Computed values

When CUBICON-type Na3VP3O9N is calculated with r2SCAN+U, the effective density of valence states at 300 K is 6.4e+20 per cm³, the distance to the next valence band of its spin is 0.00 eV and the distance to the valence top of the other spin is 1.51 eV.

When Ca2RhPt3Ge4 (P-4m2) is calculated with r2SCAN meta-GGA, the colour CIELAB (L*) is 83, the colour CIELAB (a*) is -6, the colour CIELAB (b*) is 14 and the colour CIELAB (C*) is 15.

We ran r2SCAN meta-GGA on NiPt5 (C2/m) and found that its electrons per atom (filled shells, Ni 3d) is 8.6, its band centre from the Fermi level (filled shells, Ni 3d) is -2.54 eV, its electrons per atom (filled shells, Pt 5d) is 9.0 and its band centre from the Fermi level (filled shells, Pt 5d) is -3.49 eV.

When Ca3CoN3 (Cmcm) is calculated with r2SCAN meta-GGA, the formation energy is -0.8 eV per atom.